First-principles data

crystal  space group  case  method  remark  effective mass of electrons [m_e]
cubic Cs1 Hg1 Rb1 Te1  P-43m  -  PBEsol+D3(BJ)  -  0.36
In2Al10AsP7Sb4  Cm  -  r²SCAN  -  0.25
trigonal lithium hexafluoroplumbate(IV)  P321  -  SCAN  -  0.96
rhombohedral Gd1 H1 O1  R-3m  +3% (0001) biaxial strain  GGA-PBEsol  doubtful  8.21